Computed values

| formula | symmetry | system | theory | remark | result |
|---|---|---|---|---|---|
| beta-quartz silica | - | +1% isotropic strain within the (0001) plane | PET-OMAD-S (machine-learned potential) | - | energy relative to the unstrained cell 1.195 meV/atom; mean in-plane stress, positive in tension 1.382 GPa |
| hexagonal-diamond Ge | P63/mmc | -0.8% biaxial strain in the (10-10) plane | LDA | doubtful: the k-mesh, or the interpolation on it, may be too coarse | lowest optical phonon at the zone centre (negative if imaginary) 46.21 cm⁻¹ |
| MnWSb2 | P-3m1 | - | GGA-PBE | - | net magnetic moment 0.8 μB/atom |
| strontium stannate | Imma | ε_[100] = +2.4%, uniaxial | rigid-ion Morse (force field) | - | energy relative to the unstrained cell 5.283 meV/atom; uniaxial stress, positive in tension 5.234 GPa |
| GeSnO3 | Amm2 | - | r²SCAN | - | formation energy -1.4 eV/atom |
| AlGaCu2Te4 | I-4 | - | LDA | doubtful: it includes the strain energy of another functional's geometry | formation energy -0.2 eV/atom |
| Gd3Cu2Ga7 | R-3m | - | PBE+U | - | volume 19 Å³/atom |
| Zr3Cl4F2 | - | sheet, +1.5% uniaxial strain in its plane, at right angles to a shortest lattice vector | AM05 | doubtful | mean electron effective mass 1.21 m_e |